Calculated properties

first intermediate in the aqueous cleavage of the Ge-O bond of GeF3-OSiH3 (a cluster model of SiGe's oxide) by F⁻, 3 further explicit waters, etchant at 1 mol/L, associative path; at this point: adduct / B3LYP-D4/C-PCM / Ge–O(leaving group) distance: 1.796 angstrom
third transition state in the aqueous cleavage of the Ge-O bond of Ge(OH)3-OH by HF, 3 further explicit waters, etchant at 1 mol/L, associative path; at this point: Ge-O breaks / B3LYP-D4/C-PCM / Ge–O(leaving group) distance: 2.817 angstrom / absolute value of the imaginary frequency: 77 1/cm